Calculated properties

formula  case  method  remark  electron affinity (EA) [eV]
ScAsSe2Te  sheet  HSEsol  doubtful  4.2
HfZrS4  two-dimensional structure, +1% uniaxial strain in its plane, at right angles to a shortest lattice vector  optB88-vdW  -  5.5